- O substituting for N at the (10-11) twin boundary in WC-type TaN, most stable site, one solute atom per 0.90 nm²: r2SCAN shortest O-Ta distance from the solute 2.11 Å, shortest O-N distance from the solute 2.70 Å, Bader charge of the O solute -1.34 e, Voronoi volume of the O solute 11.4 Å³